compound; theory; adatom–Ag bond length (shortest) at the most stable site [Å]; adsorption height at the most stable site, measured from the clean surface's topmost atom [Å]; Bader charge in the ground-state adsorption site [e]; magnitude of the adatom's Hirshfeld magnetic moment (spin only) at the lowest-energy site [Bohr magnetons]; hcp versus fcc hollow energy difference, hcp minus fcc [eV]
a single Cu adatom on Ag(111) under 3% of biaxial compression; r2SCAN+rVV10; 2.53; 1.91; 0.07; 0.00; 0.005